Calculated properties

tetragonal Cu₂WTe₄ (space group I4̄2m, #121); r²SCAN+rVV10 and r²SCAN; hole Fröhlich coupling constant: 0.089; binding energy E_pol of a hole polaron: 1.4 meV; m* (hole polaron): 0.62 m_e; average longitudinal optical (LO) phonon energy: 16 meV
BaCaGe (space group P4/nmm), at 300 K; r²SCAN; frequency ω at which the normalized cumulative κL of 100 nm grains reaches 50%: 67 cm^-1; frequency ω at which the normalized cumulative κL of 100 nm grains reaches 90%: 181 cm^-1
cubic Am₂Ge₂O₇ (space group Fd3̄m, #227), T/K = 300; r²SCAN; median phonon mean free path for heat conduction: 70 nm; median speed of heat-carrying phonons: 2.6 km/s; median phonon lifetime (heat-carrying modes): 22 ps
tetragonal BaPd₂O₃ (space group I4₁/amd, #141); r²SCAN; rms atomic displacement of barium per Cartesian direction at 298 K: 0.109 Å; rms atomic displacement of palladium per Cartesian direction at 298 K: 0.076 Å; rms atomic displacement of oxygen per Cartesian direction at 298 K: 0.106 Å
orthorhombic KCuHfS₃ (space group Cmcm, #63), holes; HSE06 + spin-orbit coupling; thermoelectric power at 600 K and a carrier density of 1e+18 cm⁻³: 592 μV K⁻¹; thermoelectric power at 600 K and a carrier density of 1e+19 cm⁻³: 394 μV K⁻¹; thermoelectric power at 600 K and a carrier density of 1e+20 cm⁻³: 200 μV K⁻¹; thermoelectric power at 600 K and a carrier density of 1e+21 cm⁻³: 64 μV K⁻¹
triclinic BaAg₂SnSe₃S (space group P1, #1); r²SCAN+rVV10 and r²SCAN (remark: signs depend on the cell's orientation); piezoelectric coefficient e21: 0.08 C/m²; piezoelectric coefficient e22: 0.12 C/m²; piezoelectric coefficient e23: -0.03 C/m²; piezoelectric coefficient e24: 0.00 C/m²; piezoelectric coefficient e25: 0.02 C/m²; piezoelectric coefficient e26: -0.10 C/m²
tetragonal Hf₂Pd₂AlBi (space group I4̄2d, #122); r²SCAN + spin-orbit coupling (remark: The undoped crystal's own electrons and holes change the coefficient by 10 μV/K or more up to 10¹⁹ per cm³ at 600 K and up to 10²⁰ at 900 K, and the second set's often at heavier doping and lower temperature too. Those values, of which some even have their sign reversed, hang on the gap, and on giving electrons and holes the same relaxation time. HSE06 gives these bands a gap of 0.56 eV); undoped Seebeck coefficient at 300 K in the density-of-states scattering model: -702 μV K⁻¹; undoped Seebeck coefficient at 600 K in the density-of-states scattering model: -341 μV K⁻¹; undoped Seebeck coefficient at 900 K in the density-of-states scattering model: -229 μV K⁻¹
rhombohedral Sr₂MgPtO₆ (space group R3̄, #148); r²SCAN (remark: may be too low, without LO-TO splitting); maximum phonon wavenumber: 740 cm^-1